Task: estimate the rSCAN result for CuV3 (Cmmm) (pressurized to 5 GPa).
Answer: calculated band gap 0.00 eV

Q: What does DFT (LDA) give for AgPd3Ti2 (P4mm) (lattice parameters set to Hf2Pd3Ag values)?
A: The calculated band gap is 0.00 eV.